DFT results

Ca4AuSb3 [Cc]; r²SCAN+rVV10; volume 28.5 Å³/atom
triclinic vanadium tungsten oxide V₄WO₉ [#2]; r²SCAN+U; volume 12.6 Å³/atom
triclinic lead iron oxide PbFe₂O₄ [#1]; HSEsol; calculated band gap 4.02 eV
monoclinic Cr₄Ti₅Si₃O₂₀ [#5]; HSE; mean altermagnetic splitting in HSE06 0.177 eV
HfTiMn3Si [R3m]; r²SCAN; volume 14.4 Å³/atom
tetragonal copper iron oxide CuFeO₂ [#131]; HSE; calculated band gap 2.50 eV; vs experiment: CuFeO2 (R-3m): band gap 1.5 eV (p-type)
rhombohedral Mn₂Cu₃Al intermetallic [#166]; r²SCAN; net magnetic moment 0.00 μB/atom
monoclinic SrGa₂GeN₄ [#7]; r²SCAN; formation energy -0.63 eV/atom
trigonal Nb₂Fe intermetallic [#164]; r²SCAN; volume 15.8 Å³/atom
cubic In₂Ge₂O₇; r²SCAN; calculated band gap 2.07 eV; vs experiment: In2Ge2O7 (C2/m): band gap 4.43 eV
trigonal zinc nickel oxide Zn₂NiO₃ [#164]; HSE (remark: the magnetic order is undecided); largest atomic moment 1.71 μB; magnetisation 0.00 T
cubic lithium copper oxide LiCuO₂ [#227]; r²SCAN+U; largest atomic moment 0.99 μB; magnetisation 0.68 T; lead of parallel spins over the best other order 23 meV per magnetic atom